Simulation summary

rVV10 run on triclinic Ge3Sb2SeTe5 (No. 1), Al atom occupying a Ge lattice site (site 2 of 3), 1 in 9 finished: density of states within about 0.4 eV of the Fermi level = 0.311 states/eV per atom
GGA-PBEsol run on triclinic Hf2Ta2C3 (No. 2) (remark: doubtful: it relaxed to a cell whose proportions differ from the given one's by over 8%) finished: density of states within about 0.4 eV of the Fermi level = 0.282 states/eV per atom
GGA-PBEsol run on monoclinic Ir2Ga9 (No. 7), Zn atom occupying a Ga lattice site (site 4 of 9), 1 in 36 finished: density of states within about 0.4 eV of the Fermi level = 0.229 states/eV per atom
DFT-LDA run on triclinic SbP (No. 2), neutral O interstitial, 36-atom cell finished: density of states within about 0.4 eV of the Fermi level = 0.225 states/eV per atom
HSE run on Sc2Hf2N3 (P-1), neutral C interstitial, 28-atom cell finished: density of states within about 0.4 eV of the Fermi level = 0.232 states/eV per atom
r²SCAN run on orthorhombic PdCu5Zn6 (No. 65), neutral Zn vacancy defect (next to 6 Cu, 2 Pd and 4 Zn), 36-atom cell finished: density of states within about 0.4 eV of the Fermi level = 0.285 states/eV per atom
DFT-LDA run on orthorhombic Ca3CrN3 (No. 63) finished: density of states within about 0.4 eV of the Fermi level = 0.425 states/eV per atom, spin polarisation near the Fermi level = 27.28 %
OFR2 run on orthorhombic W3Rh5 (No. 38), Re atom occupying a W lattice site (site 1 of 3), 1 in 12 finished: density of states within about 0.4 eV of the Fermi level = 0.759 states/eV per atom
HSE run on CsCl-type OsSi, neutral Si vacancy defect, 32-atom cell finished: density of states within about 0.4 eV of the Fermi level = 0.269 states/eV per atom
r²SCAN run on Sc8In2AlGa (Imm2) finished: density of states within about 0.4 eV of the Fermi level = 1.068 states/eV per atom, energy of mixing from Sc4InAl and Sc4InGa in the P-6m2 structure = -2.557 meV/atom
r²SCAN run on hexagonal PdAuO2 (No. 194), neutral Au on the Pd site, 32-atom cell finished: density of states within about 0.4 eV of the Fermi level = 0.537 states/eV per atom
GGA-PBEsol run on rhombohedral Co3Cu3Te8 (No. 166) finished: density of states within about 0.4 eV of the Fermi level = 0.538 states/eV per atom